We ran LDA on W₂TaMoGe₂Si₆ [I4mm] (remark: doubtful: it includes the strain energy of another functional's geometry) and found that its alloy formation enthalpy from the P4mm parent compounds WMoGeSi₃ and WTaGeSi₃ is 9.217 meV atom⁻¹.